Calculated properties

alpha-stannous oxide (space group P4/nmm), initial symmetry P4/nmm / rev-vdW-DF2 / energy relative to the Cmce phase (form 1): -118.7 meV atom⁻¹